Calculated properties

| Crystal | Symmetry | Method | Energy per atom referenced to the Pna21 atomic arrangement [meV atom⁻¹] |
|---|---|---|---|
| zinc tin nitride | Pca21 | r²SCAN | 79.93 |
| zinc germanium dinitride | Pmn21 | GGA-PBEsol | 144.3 |